Compound	Symmetry	Case	Theory	Remark	Result
Hf2SnSiO8	P2/m, monoclinic	-	LDA	doubtful: it includes the strain energy of another functional's geometry	heat of formation -3.1 eV/atom
In2BN2P	Imm2	-	MVS	-	electron effective mass m* 0.15 m_0
GaAgAu2	I4/mmm, tetragonal	-	HSE06	-	lowest Γ-point phonon frequency excluding acoustic modes (imaginary reported as negative) 50.96 cm⁻¹
ZnCd3S3Se	R3m, rhombohedral	-	PET-OMat-S (machine-learned potential)	-	lowest Γ-point phonon frequency excluding acoustic modes (imaginary reported as negative) 51.23 cm⁻¹; Tr(κL)/3 at 300 K 8.252 W/(m K); κ_lat ⊥ c at 300 K 7.888 W/(m K); lattice thermal conductivity in the c direction at 300 K 8.979 W/(m K); direction-averaged lattice contribution to the thermal conductivity at 300 K with every element isotopically pure 8.440 W/(m K)
W2Mo2Se5Te3	P3m1	-	HSE06	doubtful: it includes the strain energy of another functional's geometry	heat of formation -0.5 eV/atom
FeRh2Hf	P4/mmm, tetragonal	-	HSE12	not the ground state; doubtful: the cell isn't fully relaxed	volume per atom 15 Å^3/atom
ZnAsP	C2, monoclinic	-	DD-RSH-CAM	-	theoretical VBM–CBM gap 1.3 eV
CoRuCaSi2	I-4m2, tetragonal	-	PBEsol	-	heat of formation -0.7 eV/atom
FeIn	Cmmm	-	r2SCAN	-	cell length a 5.296 Å; b-axis length 9.192 Å; c-axis length 4.582 Å; mass per unit volume 7.623 g/cm3; ⟨dNN⟩ 2.684 Å; average nearest-neighbor distance around In (CN = 6) 2.720 Å
VWC2	Amm2, orthorhombic	-	PET-OMat-S (machine-learned potential)	-	G_VRH 203.2 GPa; Hill Young's modulus EH 506.5 GPa; Poisson's ratio (Voigt–Reuss–Hill average) 0.246; longitudinal acoustic velocity (polycrystalline average) 7.462 km/s; vt (polycrystal) 4.330 km/s; Debye temperature from elastic constants 665.9 K
GaNb2P	R-3m, rhombohedral	on the lattice of Zr2GaP	PET-MAD-S 1.6 (machine-learned potential)	-	lowest Γ-point phonon frequency excluding acoustic modes (imaginary reported as negative) 93.96 cm⁻¹
Hg2Mg5S6Se	Imm2, orthorhombic	-	GW (G0W0 from r2SCAN)	-	theoretical VBM–CBM gap 1.9 eV
NbPt3	P63/mmc	-	MACE-MPA-0 (machine-learned potential)	-	K0 265 GPa
InCuAg2	F-43m, cubic	-	PBEsol	-	DOS within ~0.2 eV of EF 0.267 states/eV per atom; average vF 13.18 10⁵ m/s; intraband plasma frequency ωp (isotropic average) 8.565 eV; orientation-averaged ρλ product 8.942 10⁻¹⁶ Ω m²; stiffness matrix element C11 165.6 GPa; stiffness matrix element C12 93.18 GPa
TaHf3N	Pm-3m, cubic	-	vdW-DF	-	heat of formation -0.7 eV/atom
Hf2Zr3Cu	P4/mmm	-	r2SCAN	-	DOS within ~0.2 eV of EF 1.045 states/eV per atom; intraband plasma frequency ωp (isotropic average) 3.996 eV; ħω_p,ab 4.309 eV; Drude plasma energy ħω_p along the c axis 3.280 eV; orientation-averaged ρλ product 11.92 10⁻¹⁶ Ω m²; in-plane ρ0 × λ (⊥ c) 9.963 10⁻¹⁶ Ω m²